With r²SCAN+rVV10//rev-vdW-DF2, we obtain for Zn(C2H5)2 adsorbed on Mo(110) with an I precoverage of 5.3 nm⁻² (1.12 nm² of surface per periodic cell) (remark: the same calculation in rev-vdW-DF2 missed its lab check on clean surfaces) an adsorption energy, with more negative values meaning stronger binding of -1.19 eV.

With optB88-vdW//rev-vdW-DF2, we obtain for O3 adsorbed on the Rh(111) surface precovered with 3.0 × 10^14 PF3/cm² (1.01 nm² of surface per periodic cell) (remark: the same calculation in rev-vdW-DF2 missed its lab check on clean surfaces; an adsorbed state may be short-lived; only a state on top of the layer, and a chemisorbed one may have been missed; it may split as it lands) an adsorption energy, with more negative values meaning stronger binding of -0.22 eV.